Q: What does HSE give for the (110) surface of Rh2CuAl (Fm-3m) (10.4 Å film)?
A: The work function is 4.91 eV.

Task: estimate the LDA result for Hf₃Co₂Zn₃ (P31m).
Answer: average DOS within approximately ±0.4 eV of the Fermi level 0.677 states/eV per atom